Simulation summary

Task: estimate the DFT-PBEsol result for triclinic Sr10N4SeS3 (P1) (-3% biaxial strain parallel to (010), zero out-of-plane strain).
Answer: hole mass (harmonic mean over directions) 1.750 m_e, energy relative to the unstrained cell 18.62 meV/atom and mean in-plane stress, positive in tension -4.274 GPa

Task: estimate the TASK result for B5AlN4P2 (R3) (-0.5% biaxial strain in the (0001) plane).
Answer: hole mass (harmonic mean over directions) 0.645 m_e

Q: What does r²SCAN+D4 give for monoclinic antimony pentachloride (P21/c) (under 4 GPa)?
A: The hole mass (harmonic mean over directions) is 2.059 m_e.

Q: What does DFT-r2SCAN give for y-yttrium disilicate ((001) in-plane biaxial strain of -2%) (remark: doubtful)?
A: The hole mass (harmonic mean over directions) is 4.447 m_e.

Task: estimate the r²SCAN+D3(BJ) result for trigonal La2GeBr2 (P-3m1) (+2.25% shear, axes [1-100] and [11-20]) (remark: doubtful).
Answer: hole mass (harmonic mean over directions) 0.969 m_e

Q: What does AM05 give for AlBiO3 (C2/m) (+2% biaxial strain in the (001) plane) (remark: doubtful)?
A: The hole mass (harmonic mean over directions) is 2.086 m_e.

Task: estimate the r²SCAN-L result for AlO (Imm2).
Answer: hole mass (harmonic mean over directions) 1.480 m_e

Task: estimate the GFN1-xTB (tight binding) result for a freestanding sheet of WMo2S6 (+4.5% in-plane biaxial strain).
Answer: hole mass (harmonic mean over directions) 0.966 m_e, energy relative to the unstrained cell 41.77 meV/atom and mean in-plane stress, positive in tension 4.496 N/m

Task: estimate the SCAN+rVV10 result for orthorhombic Al3N2P (Cmc21) (remark: doubtful).
Answer: hole mass (harmonic mean over directions) 0.970 m_e

Task: estimate the DFT-r2SCAN result for LaLuTa2N4O2 (Fmm2) (remark: doubtful).
Answer: hole mass (harmonic mean over directions) 0.495 m_e

Task: estimate the DFT-PBEsol result for monoclinic Ge7Si5 (Pm).
Answer: hole mass (harmonic mean over directions) 0.131 m_e

Task: estimate the rVV10 result for C7H5Br2NO2 (P-1) (+2% uniaxial strain along [010], other dimensions held).
Answer: hole mass (harmonic mean over directions) 2.942 m_e, energy relative to the unstrained cell 0.544 meV/atom and uniaxial stress, positive in tension 0.677 GPa

Task: estimate the DFT-r2SCAN result for Mn2GeBr6 (C2/m).
Answer: hole mass (harmonic mean over directions) 1.140 m_e and largest spin moment on one atom 4.509 μB

Task: estimate the DFT-r2SCAN result for orthorhombic LuGa2Al4P7 (Imm2) (under 1 GPa).
Answer: hole mass (harmonic mean over directions) 0.525 m_e

Task: estimate the DFT-HSE06 result for cubic RaCaScPO6 (F-43m) (remark: doubtful).
Answer: hole mass (harmonic mean over directions) 1.587 m_e

Task: estimate the DFT-HSE06 result for hexagonal MgPtO3 (P6322) (remark: doubtful).
Answer: hole mass (harmonic mean over directions) 2.596 m_e